{"compound": "Mn5Si2", "space_group": "P41212", "system": "(110) surface, slab: large", "method": "learned potential, on a structure that it relaxed and DFT didn't", "adsorption energy of N by a learned potential, on a structure that it relaxed and DFT didn't [eV]": -0.85, "adsorption energy of O by a learned potential, on a structure that it relaxed and DFT didn't [eV]": -1.36, "adsorption energy of N less that of O by a learned potential, on a structure that it relaxed and DFT didn't [eV]": 0.514}
{"compound": "hexagonal SrLaGa4 (0001)", "space_group": "P6/mmm", "method": "learned potential, on a structure that it relaxed and DFT didn't", "adsorption energy of N by a learned potential, on a structure that it relaxed and DFT didn't [eV]": -0.69}
{"compound": "HoMn6Ge6", "space_group": "P6/mmm", "system": "(10-10) surface, slab: large", "method": "learned potential, on a structure that it relaxed and DFT didn't", "adsorption energy of N by a learned potential, on a structure that it relaxed and DFT didn't [eV]": -1.29, "adsorption energy of O by a learned potential, on a structure that it relaxed and DFT didn't [eV]": -1.34, "adsorption energy of N less that of O by a learned potential, on a structure that it relaxed and DFT didn't [eV]": 0.049}